First-principles data

Ba₂Ga₄Se₃STe₄ [Pm, no. 6] by PBE0 (remark: doubtful: it includes the strain energy of another functional's geometry) => alloy formation enthalpy from the Cccm parent compounds BaGa₂Se₂Te₂ and BaGa₂S₂Te₂ 0.053 meV atom⁻¹